First-principles data

| formula | symmetry | theory | calculated minimum direct energy gap [eV] |
|---|---|---|---|
| Pb2O(O2) | Pcc2 | HSE06 | 2.38 |